Calculated properties

Formula & Space group & System & Functional & Remark & Result & experiment \\
\hline
tetragonal Ba$_{2}$Eu$_{2}$InGa$_{3}$Al$_{4}$ & I4mm & - & PET-OMat-S (machine-learned potential) & - & lowest zone-centre optic mode frequency (negative when imaginary) 52.50 cm-1 & - \\
triclinic ordered TaAs$_{1.5}$P$_{0.5}$ & P1 & - & HISS & - & average volume per atom 17 Å3/atom & - \\
monoclinic MgCd$_{3}$SeTe$_{3}$ & Pm & fixed MgCd$_{3}$STe$_{3}$ cell & DFT (r2SCAN) & - & average nearest-neighbor distance ⟨d$_{NN}$⟩ 2.700 angstrom; Se-site bond length averaged over the 4 nearest neighbours 2.656 angstrom & - \\
rhombohedral In$_{5}$Ga$_{2}$As$_{3}$Bi$_{4}$ & R3m & - & DFT (PBEsol) & - & lowest zone-centre optic mode frequency (negative when imaginary) 16.25 cm-1 & - \\
TaTiGe2Si2 & Amm2 & - & DFT (PBEsol) & - & average DOS within approximately ±0.2 eV of the Fermi level 0.511 states/eV per atom; modulus of rigidity (Hill average) 100.8 GPa; isotropic Young's modulus in the Voigt–Reuss–Hill (VRH) scheme 248.6 GPa; Drude ħω_p (rms average over x, y and z) 4.892 eV; ⟨ρλ⟩ (orientational average) 11.87 10⁻¹⁶ Ω m²; Poisson's ratio (Voigt–Reuss–Hill average) 0.233 & - \\
Rb3Ag2AuCl6 & C2/m & - & DFT (PBEsol) & - & lowest zone-centre optic mode frequency (negative when imaginary) 18.09 cm-1; orientationally averaged electronic relative permittivity ε$_{r}$,∞ 2.289; orientationally averaged refractive index in the long-wavelength limit 1.513 & - \\
monoclinic Rb$_{3}$TaTeSePo$_{2}$ & Cm & - & hybrid DFT (HSE06) & - & calculated bandgap 2.0 eV & - \\
rhombohedral KInI$_{2}$ & R3m & - & BEEF-vdW & - & average volume per atom 47 Å3/atom & - \\
tetragonal NaAgCdSiTe$_{4}$ & I$\bar{4}$ & - & DFT (LDA) & - & conduction-band effective mass 0.11 mₑ & - \\
tetragonal Rb$_{2}$Mg$_{2}$AsSb & P4mm & - & optPBE-vdW & - & stiffness matrix element C13 13.70 GPa; stiffness matrix element C33 34.70 GPa; stiffness matrix element C44 10.30 GPa; Poisson's ratio (Voigt–Reuss–Hill average) 0.241; v$_{L}$ (polycrystal) 3.470 km s⁻¹; transverse acoustic velocity v$_{T}$ in polycrystalline form 2.027 km s⁻¹ & - \\
ZnAgCu & P3m1 & - & DFT (PBEsol) & - & average volume per atom 14 Å3/atom & - \\
trigonal Sr$_{3}$Ga$_{3}$Ge$_{2}$SbO$_{14}$ & P321 & under biaxial strain of +3% in the (0001) plane & DFT (r2SCAN) & - & lattice strain Δd/d$_{0}$ of the (0001) planes -2.309 % & - \\
tetragonal NaLiAg$_{2}$HfS$_{4}$ & P$\bar{4}$2m & - & hybrid DFT (HSE06) & - & calculated minimum direct band gap 3.679 eV & - \\
trigonal Mg$_{2}$CdO$_{3}$ & P$\bar{3}$m1 & under biaxial strain of +1.6% in the (10$\bar{1}$0) plane & DFT (PBEsol) & doubtful & phonon thermal conductivity along the c-axis at 300 K 5.573 W m⁻¹ K⁻¹ & - \\
hexagonal CaSiTeO$_{6}$ & P$\bar{6}$c2 & uniaxial [0001] strain of +1.5% & revM06 & - & calculated minimum direct band gap 7.723 eV & - \\
trigonal InGaPSb & P3m1 & - & PET-MAD-S 1.6 (machine-learned potential) & - & orientation-averaged phonon thermal conductivity at 300 K 8.438 W m⁻¹ K⁻¹; lattice thermal conductivity perpendicular to the c axis at 300 K 8.231 W m⁻¹ K⁻¹; phonon thermal conductivity along the c-axis at 300 K 8.851 W m⁻¹ K⁻¹; isotopically pure lattice thermal conductivity κ$_{pure}$ at 300 K, averaged over x, y and z 8.494 W m⁻¹ K⁻¹ & - \\
monoclinic CsRb$_{3}$Pd$_{2}$Te$_{4}$ & C2 & - & optB88-vdW & doubtful & conduction-band effective mass 0.48 mₑ & - \\
WNbSiN & Pmm2 & - & optB88-vdW & - & average volume per atom 13 Å3/atom & - \\
Heusler Co$_{2}$FeSi & - & uniaxial [001] strain of -3.6% & DFT (r2SCAN) & - & average volume per atom 11 Å3/atom & - \\
orthorhombic HfGeO$_{4}$ (hafnium germanate) & Cmmm & under biaxial strain of +1% in the (001) plane & hybrid DFT (HSE06) & - & calculated minimum direct band gap 3.345 eV & - \\
cubic Hf$_{3}$TiRh$_{4}$Sb$_{4}$ & P$\bar{4}$3m & - & rSCAN & - & heat of formation -1.0 eV/atom & - \\
hexagonal NbIrGa & P$\bar{6}$2m & - & DFT (PBEsol) & - & lowest zone-centre optic mode frequency (negative when imaginary) 94.06 cm-1; phonon resistivity ρ$_{ph}$ perpendicular to c at T = 300 K 53.38 micro-ohm cm; phonon resistivity ρ$_{ph}$ parallel to c at T = 300 K 31.23 micro-ohm cm; electron-phonon coupling parameter 0.452; mean free path of electrons at 300 K 5.745 nm & - \\
monoclinic SiO$_{2}$ (silicon(IV) oxide) & P2$_{1}$/c & under biaxial strain of -0.75% in the (100) plane & DFT (PBEsol) & - & lowest zone-centre optic mode frequency (negative when imaginary) 19.72 cm-1; orientationally averaged electronic relative permittivity ε$_{r}$,∞ 2.280; orientationally averaged refractive index in the long-wavelength limit 1.510 & unstrained SiO2 (quartz, P3121): refractive index 1.55 (rounded); unstrained SiO2 (α-quartz, P3121): electronic permittivity 2.4 \\
orthorhombic CsClF$_{2}$ & Pnnm & - & r²SCAN+D3(BJ)-ATM & - & orientationally averaged electronic relative permittivity ε$_{r}$,∞ 2.212; orientationally averaged refractive index in the long-wavelength limit 1.487 & - \\